First-principles data

When the reaction SiHCl3* → SiHCl2* + Cl* on Ni-terminated δ-Ni2Si(100) (axes b < a < c) is calculated with rev-vdW-DF2 (remark: not checked against measurements), the reaction energy at infinite separation of the adsorbed species is -0.68 eV.
We ran HISS on sulfur substituting for oxygen (S_O) in baddeleyite (ZrO2) (on the O site with 3 Zr neighbours at a mean 2.09 Å, net spin 0 μB at charge +6 and 1 μB at charge +5, in a metastable form at charge +6) (remark: it has rearranged away from the named sites; one charge is never the lowest (negative U); an unsure charge correction; this method missed its lab check) and found that its (6+/5+) thermodynamic transition level above the valence band edge is 2.76 eV and its (6+/5+) thermodynamic transition level below the conduction band edge is 3.38 eV.
We ran binary-encounter-Bethe (BEB) theory on Hartree-Fock orbitals with an ωB97M-V threshold on gaseous CaCl2 (name: calcium dichloride) (remark: not checked against measurements) and found that its total electron impact ionisation cross-section at 100 eV is 9.43 Å², its total electron impact ionisation cross-section at 200 eV is 7.00 Å², its total electron impact ionisation cross-section at 500 eV is 3.90 Å² and its total electron impact ionisation cross-section at 1000 eV is 2.31 Å².
When antimony substituting for nitrogen (Sb_N) in β-Si3N4 [P63/m, #176] (on the N site with 3 Si neighbours at a mean 1.74 Å, net spin 0 μB at charge +2 and 1 μB at charge +1, in a metastable form at charge +2) is calculated with DD-r2SCAN (remark: it has rearranged away from the named sites; one charge is never the lowest (negative U); such barriers missed their lab check, and real ones can be far lower), the nonradiative electron capture barrier in the Marcus approximation, charge state +2 before capture is 2.09 eV, the ΔEb for hole capture, q = +1 (classical, from potential energy curves along the configuration coordinate) is 0.27 eV and the hole capture barrier from Marcus theory (initial charge state +1) is 0.23 eV.
We ran PBE0-D3(BJ)//ωB97X-D3(BJ) on the gas-phase dissociative ionization e⁻ + Ru(chd)(CO) → Ru(chd)⁺ + CO + 2 e⁻ (chd: 1,3-cyclohexadiene) (remark: not checked against measurements) and found that its thermochemical threshold at 0 K is 8.50 eV.
When one F atom on free-standing graphene with a six-atom hole (one ring) whose 6 rim atoms each carry one H is calculated with rev-vdW-DF2 on r2SCAN+rVV10 geometries (remark: barely checked against measurements), the atomic binding energy at the strongest binding site (free-atom reference, exothermic positive) is 2.99 eV and the energy relative to ½ F2 (at its deepest site) is -1.82 eV.
We ran r2SCAN+rVV10 on imidazole adsorbed on amorphous HfO2 with 6.7 OH/nm² (1.19 nm² cell) (remark: one patch of a glass that a learned potential made) and found that its adsorption-induced change in cell dipole moment, positive with the positive end outward is 0.20 e Å, its zero-point vibrational energy correction to E_ads is 0.07 eV and its entropy change upon adsorption within the harmonic approximation, T = 250 °C, p = 1 bar is -180 J/(mol K).
When the reaction Cl* + H* → HCl(g) (recombinative desorption) at neighbouring atoms of two dimers in one row (Si-Cl and Si-H) on otherwise clean Si(001) surface in its 2×1 reconstruction under −1.5% in-plane strain (2.29 nm² cell) is calculated with r2SCAN+rVV10 (remark: a state with two lone dangling bonds may have a lower, spin-polarized form), the ΔE_ZPE of the reaction, with the products at infinite separation is -0.08 eV.
We ran RPBE//rev-vdW-DF2 on the reaction CH3CH(CH3)NC(CH3)(O)NCH(CH3)CH3* → iPr-amd* + O* on Cu(111) (iPr-amd: N,N'-diisopropylacetamidinate) (remark: not checked against measurements) and found that its reaction energy at infinite separation of the adsorbed species is -1.63 eV.
We ran HSE06 on O-vacancy defect in an a-In-Ga-O film composition of In:Ga = 1:2 (atomic) (Fermi level at the conduction band minimum, against ½O2) (remark: a learned potential made the glass; not checked against measurements) and found that its site-to-site standard deviation of the formation energy in charge state +2 is 0.81 eV.
When Ru on C's site in C [Fd-3m] (in its lowest form at each charge) is calculated with HSE06, the Fermi level above EV at which the stable charge state changes between +1 and 0, for a hydrostatic volume change of -1.5% is 0.067 eV, the Fermi level above EV at which the stable charge state changes between +1 and 0, for a hydrostatic volume change of +1.5% is 0.081 eV, the ε(+1/0) − E_VBM at -2% (001) biaxial strain, lowest-energy orientation is 0.091 eV, the CTL (+1/0) from the valence band edge at -1% strain, [110] uniaxial loading, most favourable orientation is 0.065 eV and the CTL (+1/0) from the valence band edge at +1% strain, [110] uniaxial loading, most favourable orientation is 0.032 eV.
We ran RPBE on rescaled r2SCAN geometries on (0001) cleavage through a layer of substitutional P on Ru sites in hexagonal Ru [P63/mmc, #194] (3.95 P per nm² or 1 per 4 primitive cells of the plane, neutral cell, cut between atomic planes 2.13 Å apart) (remark: the same calculation in r2SCAN missed its lab check) and found that its change in relaxed cleavage energy per phosphorus atom (energy of segregation from the crystal to the cleaved surface, negative means embrittlement) is -1.64 eV and its relative change in relaxed work of separation with respect to the pure crystal is -20.9 %.
We ran r2SCAN+rVV10 on adsorbed SF6 on β-Ga2O3(010) after fluorination to 2.9 terminal plus 8.7 bridging F per nm² (coverage 0.73 per nm², intact) (remark: not checked against measurements; the surface is metastable, as it has a lower form) and found that its E_ads (negative for stable adsorption) is -0.47 eV.
When the gas-phase dissociative ionization e⁻ + Mo(iPrCp)2H2 → Mo(iPrCp)2H⁺ (rearranged) + H + 2 e⁻ is calculated with PBE0-D3(BJ)//ωB97X-D3(BJ) (remark: not checked against measurements; a ground state's spin is unsure), the thermochemical threshold at 0 K is 8.47 eV.
When an O atom (bonded to 1 In and 3 Zn at 1.99 to 2.19 Å) in amorphous InZnO_x (In/Zn = 1/3) (defect-free, quenched sample 4) is calculated with HSE06 on r2SCAN geometries (remark: such values missed their lab check; a learned potential made the glass), the ¹⁷O C_Q is 4.42 MHz.
When β-brass (CuZn) [Pm-3m] is calculated with r2SCAN + Boltzmann transport with electron-phonon scattering (remark: this method missed its lab check), the electron-phonon resistivity ρe-ph at T = 295 K is 3.88 μΩ-cm and the phonon-limited electron mean free path at 295 K, calculated as ρλ divided by the phonon-limited resistivity is 18.3 nm.
We ran rev-vdW-DF2 on SiN(CH3)2* dissociation to N(CH3)2* + Si* at the (321) surface of molybdenum (remark: not checked against measurements) and found that its reaction energy at infinite separation of the adsorbed species is -0.83 eV.
When the gas-phase reaction Si(NMe2)(OiPr)3 → Si(OiPr)3 + NMe2 is calculated with a collision-limit estimate on ωB97M(2)//PBE0-D3(BJ) (remark: not checked against measurements), the log10 of the upper limit to the high-pressure-limit rate constant (s⁻¹) at 200 °C is -27.6, the log10 of the upper limit to the high-pressure-limit rate constant (s⁻¹) at 300 °C is -19.2 and the log10 of the upper limit to the high-pressure-limit rate constant (s⁻¹) at 400 °C is -13.3.
We ran r2SCAN+rVV10 on a ferroelectric o-phase (Pca21) Hf0.5Zr0.5O2 (001) layer between two grounded W (110) contacts (8 cation planes thick, ordered alloy, bcc W strained to fit the film, abrupt single-domain model, polarization counted from cubic fluorite, with 1/2 F added for each outermost cation at its top interface, polarized away from the top interface) (remark: not checked against measurements) and found that its change in electron barrier height at the top interface relative to the stoichiometric interface is -0.17 eV.
We ran r2SCAN+rVV10 on the reaction Sn* + 4 F* + HCOOH(g) → Sn vacancy + SnF3(HCOO)(g) + HF(g) at a top Sn atom (originally bonded to 6 F) on (001) facet of SnF4 (1.65 nm² cell) (remark: this method missed its lab check on which materials etch) and found that its overall reaction energy, normalized per atom removed is 4.33 eV.
We ran TASK on r2SCAN geometries on 4H-SiC (P63mc) with P on 2.78% of the C sites (1.3×10²¹ cm⁻³) (periodic array of neutral dopants, site beside 4 Si (hexagonal), at the undoped r2SCAN lattice, site symmetry 3m, no spin-orbit coupling) (remark: the same calculation in HSE06 missed its lab check; another form is close in energy, and other methods may prefer it) and found that its computed change in Eg with doping (host-like valence edge to host-like conduction edge) is -0.175 eV.
When tin substituting for indium (Sn_In) in w-InN (charge +1, no free-carrier scattering, 1e20 defects/cm³, averaged over directions) is calculated with PBEsol (partly with r2SCAN force constants) + T-matrix and Boltzmann transport (remark: the same calculation in r2SCAN missed its lab check on dopants that give free carriers; the defect's scattering is probably a little low; the host's gap nearly or wholly closes in this functional), the phonon thermal conductivity at 300 K with defect-induced force-constant changes but no mass difference is 92.4 W/(m·K).
We ran rev-vdW-DF2//r2SCAN+rVV10 on Mo(C6H6)2 adsorbed on a full inhibitor layer of aniline (bound by aniline → C6H6N* + ½ H2; 4.5 per nm²) on clean TiN(100) (1.78 nm² cell) (remark: not checked against measurements; a structure isn't fully relaxed) and found that its adsorption energy of the intact molecule, negative when bound is -0.54 eV.
When the gallium self-interstitial (Ga_i) in zinc blende GaP [F-43m, #216] (charge +2, spin 1/2, about Td symmetry, nucleus: P with 4 Ga at 2.33 to 2.37 Å, 4.57 Å from the atom with the most spin, mean of 12 alike) is calculated with r2SCAN on HSE06 geometries (remark: the isotropic part lacks core polarization), the isotropic component of the phosphorus-31 hyperfine tensor is 11.5 MHz and the ³¹P anisotropic hyperfine coupling constant b (A∥ = a + 2b) is 2.16 MHz.